formula	space group	method	result
Ni4Zn3Al	P4/mmm	DFT (r2SCAN)	n(Ni 3d) per atom summed over filled states 9.0; centre of gravity of the occupied Ni 3d states with respect to the Fermi energy -2.02 eV; n(Zn 3d) per atom summed over filled states 10; centre of gravity of the occupied Zn 3d states with respect to the Fermi energy -7.50 eV; n(Al 3p) per atom summed over filled states 2.6; centre of gravity of the occupied Al 3p states with respect to the Fermi energy -4.58 eV
ZrTi2Ni2Pd2As4	Pm	DFT (r2SCAN)	n(Zr 4d) per atom summed over filled states 3.1; centre of gravity of the occupied Zr 4d states with respect to the Fermi energy -3.02 eV; n(Ti 3d) per atom summed over filled states 2.9; centre of gravity of the occupied Ti 3d states with respect to the Fermi energy -2.26 eV; n(Ni 3d) per atom summed over filled states 8.9; centre of gravity of the occupied Ni 3d states with respect to the Fermi energy -2.30 eV
La5Al5Sn	P-6m2	DFT (r2SCAN)	n(La 5d) per atom summed over filled states 2.3; centre of gravity of the occupied La 5d states with respect to the Fermi energy -1.74 eV; n(La 4f) per atom summed over filled states 0.1; centre of gravity of the occupied La 4f states with respect to the Fermi energy -1.18 eV; n(Al 3p) per atom summed over filled states 2.1; centre of gravity of the occupied Al 3p states with respect to the Fermi energy -2.62 eV
HgAl2O4	I-4	DFT (r2SCAN)	n(Hg 5d) per atom summed over filled states 9.9; centre of gravity of the occupied Hg 5d states with respect to the top of the valence band -4.68 eV; n(Al 3p) per atom summed over filled states 0.7; centre of gravity of the occupied Al 3p states with respect to the top of the valence band -3.24 eV; n(O 2p) per atom summed over filled states 5.2; centre of gravity of the occupied O 2p states with respect to the top of the valence band -2.18 eV